Computed values

crystal	symmetry	system	method	remark	result
half-Heusler TiNiGe	No. 216	-	DFT-r2SCAN	-	formation energy per atom -0.8 eV/atom
hexagonal NaSnN	No. 186	uniaxial [0001] strain of -3%, laterally clamped	GW (G0W0@PBE)	-	calculated electronic band gap 1.7 eV
cubic MnFe	No. 221	uniaxial [111] strain of -1.5%	WC	-	DOS near E$_F$ (about ±0.2 eV) 1.121 states/eV per atom; Fermi velocity averaged over the Fermi surface 3.086 10⁵ m/s; degree of spin polarisation around E$_F$ 54.93 %; largest local spin magnetic moment μ$_{spin}$ 1.610 μ_B
orthorhombic TiTa	No. 65	-	DFT (LDA)	without LO-TO splitting	top zone-centre optical mode 168 1/cm